DFT results

| formula | symmetry | theory | result |
|---|---|---|---|
| Pd4BiAs2 | P42/mnm | r2SCAN | electron occupation of the 4s subshell per arsenic atom 1.7; centroid of the occupied As 4s PDOS (EF = 0) -11.71 eV; electron occupation of the 4p subshell per arsenic atom 3.5; centroid of the occupied As 4p PDOS (EF = 0) -4.47 eV |
| Cs2HgSb4S8 | P-1 | r2SCAN+rVV10 | electron occupation of the 5p subshell per antimony atom 2.5; electron occupation of the 3p subshell per sulfur atom 4.7; VBM-referenced center of mass of the occupied S 3p partial DOS -2.10 eV |
| Fr4O5At | I4 | r2SCAN+rVV10 | electron occupation of the 2p subshell per oxygen atom 5.1; VBM-referenced center of mass of the occupied O 2p partial DOS -1.76 eV; electron occupation of the 6p subshell per astatine atom 1.9; VBM-referenced center of mass of the occupied At 6p partial DOS -4.90 eV |
| LaMg3Cu | P21/m | r2SCAN | electron occupation of the 5d subshell per lanthanum atom 2.9; centroid of the occupied La 5d PDOS (EF = 0) -1.75 eV; electron occupation of the 4f subshell per lanthanum atom 0.2; centroid of the occupied La 4f PDOS (EF = 0) -1.28 eV; electron occupation of the 3d subshell per copper atom 9.8; centroid of the occupied Cu 3d PDOS (EF = 0) -3.25 eV |
| CoPd5Te | P4/mmm | r2SCAN | electron occupation of the 5p subshell per tellurium atom 4.0; centroid of the occupied Te 5p PDOS (EF = 0) -4.96 eV |
| Y6Cu2In | Immm | r2SCAN | electron occupation of the 4d subshell per yttrium atom 2.0; centroid of the occupied Y 4d PDOS (EF = 0) -1.34 eV; electron occupation of the 3d subshell per copper atom 9.7; centroid of the occupied Cu 3d PDOS (EF = 0) -3.36 eV; electron occupation of the 5s subshell per indium atom 1.2; centroid of the occupied In 5s PDOS (EF = 0) -5.72 eV |
| CdHfGeO5 | C2/c | r2SCAN | electron occupation of the 4d subshell per cadmium atom 10; VBM-referenced center of mass of the occupied Cd 4d partial DOS -6.28 eV; electron occupation of the 5d subshell per hafnium atom 1.7; VBM-referenced center of mass of the occupied Hf 5d partial DOS -2.94 eV; electron occupation of the 4s subshell per germanium atom 0.5; VBM-referenced center of mass of the occupied Ge 4s partial DOS -6.72 eV |
| NbNiRhZn | F-43m | r2SCAN | electron occupation of the 4d subshell per niobium atom 4.4; VBM-referenced center of mass of the occupied Nb 4d partial DOS -3.01 eV; electron occupation of the 3d subshell per nickel atom 8.8; VBM-referenced center of mass of the occupied Ni 3d partial DOS -2.46 eV; electron occupation of the 4d subshell per rhodium atom 8.4; VBM-referenced center of mass of the occupied Rh 4d partial DOS -3.22 eV |